{"compound": "W4SiO12", "space_group": "C2/c, monoclinic", "system": "temperature: 300", "method": "r²SCAN+U", "remark": "without scattering by spins", "lattice thermal conductivity along the most conductive direction at 300 K (BTE, r2SCAN+U) [W/m·K]": 0.99, "average lattice thermal conductivity of the isotopically pure crystal at 300 K (BTE, r2SCAN+U) [W/m·K]": 0.93, "lattice thermal conductivity along the a axis at 300 K from the Boltzmann transport equation with r2SCAN+U [W/m·K]": 0.98, "b-axis lattice thermal conductivity κ_l at T = 300 K from Boltzmann transport theory at the r²SCAN+U level [W/m·K]": 0.90, "κ_L along c at 300 K (r2SCAN+U, phonon BTE) [W/m·K]": 0.89}
{"compound": "Cu2CdBS3Br", "space_group": "Pmn21", "method": "HSE06", "calculated band gap E_g [eV]": 1.85}